{"formula": "InGa2Sb3 (indium gallium antimonide)", "sg": "P6_3mc", "xc": "LDA", "ΔE_f [eV/atom]": -0.09}
{"formula": "Li2AgAsS4", "sg": "I-42m", "xc": "PBEsol+D3(BJ)", "ΔE_f [eV/atom]": -0.64}
{"formula": "Li2LaBiS4 (lithium lanthanum bismuth sulfide)", "sg": "P2/m", "xc": "PET-MAD-S 1.6+D3(BJ) (machine-learned potential)", "polycrystalline shear modulus in the Voigt-Reuss-Hill approximation [GPa]": 25.43, "Hill-averaged Young's modulus [GPa]": 65.10, "highest phonon frequency at q = 0 for the cell used in the calculation [cm-1]": 281.3, "Poisson's ratio (Voigt–Reuss–Hill average)": 0.280, "speed of sound (longitudinal, polycrystalline) [km s⁻¹]": 4.211, "polycrystalline shear wave velocity [km s⁻¹]": 2.328}
{"formula": "Al6P2AsSb3", "sg": "P3m1", "case": "under biaxial strain of -1.5% in the (11-20) plane", "xc": "r2SCAN", "ΔE vs. the undeformed cell [meV atom⁻¹]": 5.050, "mean in-plane stress σ_∥ (positive = tensile) [GPa]": -2.151}
{"formula": "T′-La2CuO4", "case": "under biaxial strain of -1.5% in the (100) plane", "experiment": "unstrained La2CuO4 (Cmce): density = 7.03 g/cm³ (single crystal, annealed in N2); unstrained La2CuO4 (tetragonal, I4/mmm): a = 3.81, c = 13.18 Å", "xc": "r2SCAN", "c [Å]": 12.43, "volumetric mass density [g/cm^3]": 6.805, "average nearest-neighbor distance [Å]": 2.197, "min. La–1NN distance [Å]": 2.357, "longest La–neighbour distance in the first coordination sphere [Å]": 2.370, "strain component in the direction normal to (100) [%]": 1.399}
{"formula": "Be2ZnCd3Te6", "sg": "P1", "xc": "r2SCAN", "bulk modulus B_0 [GPa]": 47}
{"formula": "Sc2YGaN4 (scandium yttrium gallium nitride)", "sg": "R3m", "case": "using the Sc2InGaN4 cell parameters", "xc": "r2SCAN+D3(BJ)", "remark": "without LO-TO splitting", "highest phonon wavenumber at q = 0 (without LO–TO splitting) [cm-1]": 689}
{"formula": "LiZn2GaS4 (lithium zinc gallium sulfide)", "sg": "I-42m", "case": "at 10 GPa", "xc": "HSE06", "computed E_g [eV]": 4.21}
{"formula": "MgRhZn intermetallic", "sg": "I4mm", "xc": "PBEsol", "computed E_g [eV]": 0.00}
{"formula": "In3GaAs3Bi", "sg": "R3m", "xc": "PBEsol", "remark": "doubtful; metallic, and in good metals electrons carry most of the heat; the lattice part leaves out scattering by electrons, so may be too high", "basal-plane (⊥ c) lattice thermal conductivity at T = 300 K [W/(m K)]": 9.994}
{"formula": "Sn2O3 (tin oxide)", "sg": "C2/m", "case": "under biaxial strain of +2% in the (001) plane", "xc": "HSE06+D3(BJ)", "computed minimum vertical band gap [eV]": 2.736, "ΔE vs. the undeformed cell [meV atom⁻¹]": 5.126, "mean in-plane stress σ_∥ (positive = tensile) [GPa]": 2.597}
{"formula": "Ga2Se2Te", "sg": "I41md", "case": "-3% biaxial strain in the (110) plane", "xc": "PBEsol", "lowest optical phonon frequency at Γ (imaginary shown as negative) [cm-1]": 38.46}